{"compound": "Ag2MnS4Sn", "space_group": "I-42m", "method": "MACE-MPA-0 (machine-learned potential)", "enthalpy of formation [eV per atom]": -0.35}
{"compound": "GeSiSn", "space_group": "Cm", "method": "DFT (PBEsol)", "enthalpy of formation [eV per atom]": 0.07}
{"compound": "Al3B2N6Y", "space_group": "P3m1", "method": "DFT (PBE)", "enthalpy of formation [eV per atom]": -0.80}
{"compound": "N2NbTa", "space_group": "P-6", "method": "DFT (PBE)", "remark": "doubtful: it includes the strain energy of another functional's geometry", "enthalpy of formation [eV per atom]": -1.24}
{"compound": "Mn3NSn", "space_group": "P-4m2", "method": "r2SCAN meta-GGA", "remark": "doubtful: it includes the strain energy of another functional's geometry", "enthalpy of formation [eV per atom]": -0.23}
{"compound": "Co3NiPt4", "space_group": "Im-3m", "method": "BLYP", "remark": "doubtful: it includes the strain energy of another functional's geometry", "enthalpy of formation [eV per atom]": 0.07}
{"compound": "CN2Ta2V", "space_group": "Pm", "method": "DFT (PBEsol)", "enthalpy of formation [eV per atom]": -0.88}
{"compound": "SSe3Zn4", "space_group": "Cc", "method": "MACE-MPA-0+D3(BJ) (machine-learned potential)", "enthalpy of formation [eV per atom]": -0.73}